First-principles data

- orthorhombic Pt<sub>4</sub>Si<sub>4</sub>Y<sub>3</sub> (space group Immm): r2SCAN volume-normalized absorption cross section of a small nanosphere in water (400–700 nm) 22 μm²/μm³, volume-normalized absorption cross section of a small nanosphere in water (700–1350 nm) 8.7 μm²/μm³